{"compound": "rocksalt-structured Al0.75Sc0.25N with substitutional Y at a cation fraction of 12.5%", "system": "stress-free, one quasi-random Al30Sc12Y6N48 cell", "method": "r²SCAN+rVV10", "effective coordination number of Al": 5.5, "mean bond length around Al [Å]": 2.070, "effective coordination number of Sc": 5.7, "mean bond length around Sc [Å]": 2.184, "effective coordination number of Y": 5.8, "mean bond length around Y [Å]": 2.280}
{"compound": "wz-AlN:Zn,Ta with 8.33% Zn and 4.17% Ta as percentages of all cation sites", "system": "stress-free, one quasi-random Al42Zn4Ta2N48 cell", "method": "r²SCAN+rVV10", "effective coordination number of Al": 4.0, "mean bond length around Al [Å]": 1.891, "effective coordination number of Zn": 4.0, "mean bond length around Zn [Å]": 2.019, "effective coordination number of Ta": 3.9, "mean bond length around Ta [Å]": 1.937}
{"compound": "aluminum-doped tetragonal ZrO2 (space group P42/nmc) with Al on 6.25% of its cation sites and compensating vacancies on 1.56% of its O sites", "system": "clamped to the polar phase's (001) plane at -2% biaxial strain, in its own lowest orientation, one quasi-random Zr30Al2O63 cell", "method": "r²SCAN+rVV10", "effective coordination number of Al": 4.0, "mean bond length around Al [Å]": 1.818, "effective coordination number of Zr": 6.7, "mean bond length around Zr [Å]": 2.139, "effective coordination number of O": 3.2, "mean bond length around O [Å]": 2.111}
{"compound": "layered hexagonal AlN doped with 41.7 cat% Cr, held flat", "system": "stress-free, one quasi-random Al28Cr20N48 cell", "method": "r²SCAN+rVV10", "remark": "an electronic state is unsure", "effective coordination number of Al": 4.8, "mean bond length around Al [Å]": 1.955, "effective coordination number of Cr": 4.9, "mean bond length around Cr [Å]": 2.012, "effective coordination number of N": 4.8, "mean bond length around N [Å]": 1.977}
{"compound": "HfO2:Al,Ti (P21/c monoclinic), Al on 12.5% and Ti on 6.25% of cation sites, compensating vacancies on 3.12% of O sites", "system": "stress-free, one quasi-random Hf26Al4Ti2O62 cell", "method": "r²SCAN+rVV10", "effective coordination number of Al": 5.0, "mean bond length around Al [Å]": 1.893, "effective coordination number of Hf": 6.4, "mean bond length around Hf [Å]": 2.110, "effective coordination number of Ti": 5.5, "mean bond length around Ti [Å]": 1.964}
{"compound": "HfO2 (polar orthorhombic Pca2₁) doped with Al on 6.25% of the cation sublattice and charge-balanced by vacancies on 1.56% of O sites", "system": "(001) film at -1% biaxial strain, one quasi-random Hf30Al2O63 cell", "method": "r²SCAN+rVV10", "effective coordination number of Al": 5.2, "mean bond length around Al [Å]": 1.912, "effective coordination number of Hf": 6.6, "mean bond length around Hf [Å]": 2.118, "effective coordination number of O": 3.3, "mean bond length around O [Å]": 2.102}
{"compound": "wurtzite AlN with Sr on 25% of the cation sites and Ti on 25% of the cation sites", "system": "stress-free, one quasi-random Al24Sr12Ti12N48 cell", "method": "r²SCAN+rVV10", "effective coordination number of Al": 3.8, "mean bond length around Al [Å]": 1.913, "effective coordination number of Sr": 4.4, "mean bond length around Sr [Å]": 2.472, "effective coordination number of Ti": 3.6, "mean bond length around Ti [Å]": 1.917}
{"compound": "layered hexagonal (held flat) AlN with B on 16.7% of the cation sites", "system": "clamped to the wurtzite phase's (0001) plane at 0% biaxial strain, one quasi-random Al40B8N48 cell", "method": "r²SCAN+rVV10", "effective coordination number of Al": 3.5, "mean bond length around Al [Å]": 1.829, "effective coordination number of B": 2.9, "mean bond length around B [Å]": 1.493, "effective coordination number of N": 2.8, "mean bond length around N [Å]": 1.711}